ordered Hg₀.₅Zn₀.₅S₀.₇₅Te₀.₂₅ (space group P3m1, no. 156), (112̄0) face, 6.1 Å thin film by DFT (LDA) -> VBM depth below vacuum 5.64 eV
strontium magnesium sulfide (Sr₂MgS₃) (space group P3̄m1, no. 164), (101̄0) face, 7.0 Å thin film by DFT-HSE06 -> VBM depth below vacuum 5.37 eV
chalcopyrite CdSiP₂, (110) face, 14.0 Å thin film by r2SCAN+D4 -> VBM depth below vacuum 5.67 eV
tetragonal BiOBr, two-dimensional (2D) nanosheet, 1-layer-thick film by HSE06+D3 -> VBM depth below vacuum 7.96 eV; vs lab value: BiOBr (P4/nmm): ionisation energy 5.94 eV (as-prepared powder, UPS)
Hf₂ZrS₂Se₄, two-dimensional (2D) nanosheet by DFT-PBEsol -> VBM depth below vacuum 5.66 eV
HfTeSe₄ (space group C2/m, no. 12), two-dimensional (2D) nanosheet, 3-layer slab by rVV10 -> VBM depth below vacuum 5.64 eV
Cs₂SnCl₃Br (space group I4mm, no. 107), (100) face, 11.0 Å thin film by DFT-PBEsol -> VBM depth below vacuum 4.71 eV
ZrS₂I₂ (space group C2/m, no. 12), two-dimensional (2D) nanosheet, 2-layer slab by HISS+SOC -> VBM depth below vacuum 6.87 eV
BeP2 (space group C2/c), (001) surface, 7.5 Å film by HISS -> VBM depth below vacuum 4.93 eV
HgZnS2 (space group Pmc21), (010) surface, 6.9 Å film by DFT-HSE06 -> VBM depth below vacuum 6.31 eV
wurtzite BP, (101̄0) face, 16.5 Å thin film by r2SCAN+D4 -> VBM depth below vacuum 5.05 eV
Si₃Ge₂Sn (space group Cm, no. 8), (010) face, d_slab = 6.0 Å, hydrogen termination by sX-LDA -> VBM depth below vacuum 5.00 eV